Computed values

Formula  Space group  System  Theory  Remark  Result
Cl on O's site in amorphous In-Ga-Zn oxide (In:Ga:Zn = 5:1:6)  -  mean over sites  r2SCAN meta-GGA  a learned potential made the glass; not checked against measurements; some of the neutral vacancies are shallow in r2SCAN, and may ionise in a larger cell  Fermi level, counted upwards from the conduction band minimum, at which the ion takes two electrons and parts into a neutral O vacancy and a distant ion (charge +1) 0.81 eV
BN  F-43m, cubic  vacancy–Si defect pair (V_N–Si_B), charge +1, spin 1/2, about Cs symmetry, nucleus: B with 4 N at 1.54 to 1.57 Å, 2.54 Å from the atom with the most spin, mean of 2 alike  HSE06 hybrid DFT  in a test radical the isotropic part was over 25% off the all-electron value  isotropic ¹¹B hyperfine coupling a 5.42 MHz; axial ¹¹B hyperfine coupling b (A∥ = a + 2b) 0.88 MHz
monoclinic HfO2  P2_1/c, monoclinic  Nb–Ba defect pair (Nb_Hf–Ba_Hf), charge -2, spin 1/2, about C1 symmetry, nucleus: Hf with 7 O at 2.05 to 2.23 Å, 3.37 Å from the atom with the most spin  HSE06 hybrid DFT  -  net spin on the atom (in its Voronoi cell) 0.005 electrons; net d spin on the atom (in its PAW sphere) 0.004 electrons
Hf0.75Zr0.25O2 in the orthorhombic Pbcn structure with 6.25% Sc on the cation sublattice and 1.56% charge-compensating vacancies on the O sublattice  -  zero external stress, random alloy modelled by one Hf23Zr7Sc2O63 SQS  r²SCAN+rVV10  not checked against measurements  energy relative to the polar Pca21 phase 90.3 meV per formula unit
θ-Al2O3  -  H–Si defect pair (H_i–Si_Al), charge 0, C1 symmetry, local vibrational mode: the highest of 3, mainly a stretch of Si-H  r2SCAN meta-GGA  -  harmonic wavenumber 2223 cm-1; harmonic wavenumber (D in place of the defect's H) 1592 cm-1
a single B adatom on Ti(0001)  -  -  r²SCAN+rVV10  this method missed its lab check on barriers; the adatom is metastable, as it's lower once it enters or rearranges the surface; the program warned about an electronic state  hopping diffusion barrier in the easiest direction 0.206 eV
sinoite (Si2N2O)  -  B–Al defect pair (B_Si–Al_Si), charge -1, spin 1/2, about C1 symmetry, nucleus: N with 1 B at 1.62 Å, 1 Si at 1.77 Å and 1 Al at 1.90 Å, with the most spin  r²SCAN on HSE06 geometries  -  quadrupole coupling eQVzz/h of ¹⁴N 4.50 MHz; net spin on the atom (in its Voronoi cell) 0.788 electrons
a-InGaZnO (In:Ga:Zn = 1:1:4)  -  Ga atom (neighbours O at 1.81, 1.82, 1.85 and 1.87 Å; nearest metal Zn at 3.10 Å), quenched sample no. 6, free of defects  r²SCAN ΔSCF  not checked against measurements; a learned potential made the glass  core-level Ga 2p binding-energy shift (relative to its element's mean in the defect-free film) -0.40 eV
fluorinated bixbyite Y2O3(111), with 3.1 F per nm²  -  reaction Y* + 3 F* + pyridine(g) → Y vacancy + YF3(py)(g) (py = pyridine) at a top Y atom (originally bonded to 3 O and 3 F), 1.94 nm² cell  ωB97M-V//r²SCAN+rVV10  not checked against measurements  overall reaction energy per atom removed 7.55 eV
Co(CO)3(NO)_ad → Co(CO)3_ad + NO_ad on N-precovered CoSi2(111) (Si-term., 5.4 N_ad/nm²)  -  periodic surface cell of 1.12 square nanometres  rev-vdW-DF2  this method missed its lab check on clean surfaces' barriers; the layer has a lower arrangement that the search missed; the barrier may be too high, as the path starts above the reactants' lowest state; the saddle has no imaginary mode on a rigid slab; the surface itself rearranges; the layer rearranges into a higher form than its reference, and a lower one may exist; may include a further rebuilding of the surface; the layer is metastable; the clean surface's value is doubtful; it binds differently on the clean surface  energy of the transition state less that on the clean surface, both relative to the gas -1.04 eV
a-GaZnO (Ga:Zn = 1:5)  -  O atom (bonded to 4 Zn; to 5 Zn without the defect; 3.25 Å from the defect) at an O vacancy with one H 2.4 Å away (charge -1; as H on metal; the missing O was bonded to 4 Zn; the metals nearest to the vacant site are Zn at 1.6 Å, Zn at 1.6 Å, Zn at 1.8 Å, Zn at 2.3 Å and Zn at 3.2 Å)  LAK on r²SCAN geometries  such values missed their lab check; a learned potential made the glass; the structure isn't a minimum in HSE06; it may ionize in a larger cell; metals trap two of the electrons, and in HSE06 such forms are almost never as stable as charge +1; the sign means little, as η is near 1  quadrupole coupling C_Q of ¹⁷O -2.17 MHz
gaseous YCp2(SH)  -  name: bis(cyclopentadienyl)(sulfanyl)yttrium  ωB97M-V//ωB97X-D3(BJ)  -  change in the cation's energy on relaxing from the neutral's geometry -0.59 eV; change in the anion's energy on relaxing from the neutral's geometry -0.11 eV
aqueous oxidation of the Si-H bond of Si(SiH3)2(OH)-H (a cluster model of silicon) by H2O2 with HCl  -  microsolvated by 3 additional waters, 1 M etchant with its components preassociated, oxidation via a stepwise route  PBE0-D3(BJ)/SMD//B3LYP-D4  this method missed its lab check  Gibbs energy of the reactant complex relative to the separated reactants (25 °C) 15.7 kJ/mol; Gibbs energy of the first transition state relative to the separated reactants (Si-O forms and H transfer, 25 °C) 45.0 kJ/mol; Gibbs energy of the first intermediate relative to the separated reactants (adduct, 25 °C) 47.2 kJ/mol; Gibbs energy of the second transition state relative to the separated reactants (H transfer, 25 °C) 50.8 kJ/mol; Gibbs energy of the second intermediate relative to the separated reactants (adduct, 25 °C) 46.0 kJ/mol; Gibbs energy of the third transition state relative to the separated reactants (H-O forms, Si-H breaks, O-O breaks and 3 H transfers, 25 °C) 96.0 kJ/mol
H-terminated Ge(111) (one H per surface Ge atom)  -  etch step (*Ge)GeH2Cl → *GeH + GeHCl(g) (GeHCl leaving), lateral cell size: 1.25 nm²  HSE06-D3(BJ)//r²SCAN+rVV10  its k-points omit Γ, so the gap may be too wide  computed gap of the thin slab with its surface states (before the step) 1.82 eV; highest occupied level of the slab (before the step, relative to vacuum) -5.11 eV; lowest unoccupied level of the slab (before the step, relative to vacuum) -3.29 eV; computed gap of the thin slab with its surface states (after the step, with any gaseous product gone) 1.82 eV; highest occupied level of the slab (after the step, with any gaseous product gone, relative to vacuum) -4.87 eV; lowest unoccupied level of the slab (after the step, with any gaseous product gone, relative to vacuum) -3.05 eV
thermal ALD of Rh on Rh(211) from Rh(CH2CHCHCH2)Cp, then O2, then H2  -  doses: 10 Pa for 2 s then 100 Pa for 10 s then 100 Pa for 10 s, with 5 s purges  a mean-field microkinetic model on rev-vdW-DF2 (worse than guessing on published processes)  this model missed its lab check; every site acts as a step edge in the model; the precursor already loosens a ligand as it lands; the model has no sink for the precursor's carbon, so any that stays limits growth; no sign that the precursor is stable; saturation is unsure, as dense layers rebuild the surface; the precursor may go on decomposing, so the real window may end far lower; the film may be impure  highest temperature of the ALD window (scanned from 50 to 400 °C) 400 °C
short-circuited MIM structure (insulator: wurtzite Al0.86B0.14N(0001), electrodes: WSi2(110))  -  8 cation planes thick, ordered alloy with zigzag chains of the rarer cation, tetragonal WSi2 strained to fit the film, single domain, planes counted from the interface that the polarization points away from  r²SCAN+rVV10  not checked against measurements; an interface reacted  mean cation Bader charge in cation plane 7 2.37 e; mean cation Bader charge in cation plane 8 2.24 e
reaction Cu(Cp)* → Cu(cyclo[CCHCHCHCH])* + H* on Cu(111)  -  -  harmonic transition-state theory on rev-vdW-DF2  this method missed its lab check on barriers  log10 of the forward rate constant in s⁻¹ (200 °C) -2.1; log10 of the forward rate constant in s⁻¹ (300 °C) 0.6; log10 of the forward rate constant in s⁻¹ (400 °C) 2.4
Si-C scission of SiF3-C6H5 by OH⁻ in water, modelling a low-k film before or after plasma exposure  -  associative attack at 1 molar etchant, with 3 more water molecules included explicitly  LC-ωPBE-D3(BJ)/SMD//B3LYP-D4  this method missed its lab check  Gibbs energy of the first intermediate relative to the separated reactants (adduct, 25 °C) -63.3 kJ/mol; Gibbs energy of the second transition state relative to the separated reactants (Si-O forms, 25 °C) -21.9 kJ/mol; Gibbs energy of the second intermediate relative to the separated reactants (adduct, 25 °C) -22.9 kJ/mol; Gibbs energy of the third transition state relative to the separated reactants (Si-C breaks and H transfer, 25 °C) 71.4 kJ/mol; Gibbs energy of the product complex relative to the separated reactants (25 °C) -159.1 kJ/mol
Mg/Zr co-substituted wurtzite-type AlN with cation fractions x_Mg = 25% and x_Zr = 25% and the dopants fully segregated to every second cation plane normal to [0001]  -  variable-cell relaxation to zero stress, Al24Mg12Zr12N48 supercell  HSE06 hybrid DFT  not checked against measurements  lattice constant a 3.306 Å; lattice constant c 5.146 Å
Ca-Si co-doped wurtzite GaN with 8.33% Ca and 8.33% Si on the cation sites  -  (0001)-oriented film at 0% biaxial strain, single Ga40Ca4Si4N48 special quasirandom structure  r²SCAN+rVV10  -  mean Born effective charge of Ga (perpendicular to c) 2.65 e; mean Born effective charge of Ga (along c) 2.78 e; mean Born effective charge of Ca (perpendicular to c) 2.16 e; mean Born effective charge of Ca (along c) 2.27 e; mean Born effective charge of Si (perpendicular to c) 3.19 e; mean Born effective charge of Si (along c) 3.26 e
TiN(001)–monoclinic HfO2(010)–TiN(001) sandwich structure  -  Ti atom (bonded to 5 N at 1.97 to 2.12 Å and 1 F at 2.37 Å; bonded to the added F; 2.2 Å into the electrode from the electrode's outer plane) at interstitial F (2.3 Å into the electrode from the electrode's outer plane) in a stack  r²SCAN ΔSCF  atoms' shifts narrowly missed their lab check; one small model of the interface; the stack has a lower, rebuilt form; includes a wider rearrangement of the stack; atoms move off their sites  core-level Ti 2p binding-energy shift (relative to the same atom without the defect) -0.14 eV
rhombohedral LaAlO3  R-3c  interstitial P, in the lowest form on its migration path  r2SCAN meta-GGA  rough, as the host's stress is far from linear; depends on the cell's size; a rival form or path lies close; not checked against measurements  relaxation volume (charge -1, Fermi level at the valence band top) 30.3 Å³; relaxation volume (charge -1, Fermi level at the conduction band bottom) 31.2 Å³
Al(001) top electrode / P4mm PbTiO3(001) / SrO-terminated SrRuO3(001) bottom electrode stack under short-circuit conditions  -  17 cation planes ending in TiO2, cubic perovskite SrRuO3 and fcc Al electrodes coherently matched to the film, abrupt single-domain model, P pointing from the top interface toward the bottom, plane 1 next to the top interface  r²SCAN+rVV10  not checked against measurements; an electrode reconstructed  mean cation Bader charge in cation plane 13 2.28 e; mean cation Bader charge in cation plane 14 1.43 e; mean cation Bader charge in cation plane 15 2.27 e; mean cation Bader charge in cation plane 16 1.42 e; mean cation Bader charge in cation plane 17 2.25 e
4H-SiC  -  P–Cl defect pair (P_Si–Cl_C), 4H polytype, charge -1, spin 1/2, on the hexagonal site of C and the quasi-cubic site of Si, about C1 symmetry, nucleus: Si with 3 C at 1.83 to 1.84 Å and 1 Cl at 2.41 Å, with the most spin  HSE06 hybrid DFT  the isotropic part lacks core polarization  isotropic ²⁹Si hyperfine coupling a -89.0 MHz; axial ²⁹Si hyperfine coupling b (A∥ = a + 2b) -40.6 MHz